Simulation summary

scheelite O4SrW, -1.5% biaxial strain in the (001) plane by DFT (r2SCAN) => out-of-plane strain normal to (001) 1.311 %
KAlTe2 (I4/mcm), -2% biaxial strain in the (001) plane by DFT-PBEsol => out-of-plane strain normal to (001) 0.626 %